First-principles data

LDA gives Ge3 O2 Sc4 Y2 (space group I4/mmm) (remark: doubtful: it includes the strain energy of another functional's geometry) a heat of formation of -1.9 eV per atom.